First-principles data

Q: What does PBEsol give for Sc<sub>2</sub>Ir<sub>6</sub>B in Fm-3m?
A: The ΔH<sub>f</sub> is -0.75 eV per atom.

Task: estimate the r2SCAN+rVV10 result for K<sub>2</sub>TlGdI<sub>6</sub> in P2<sub>1</sub>/c.
Answer: compression modulus 14 GPa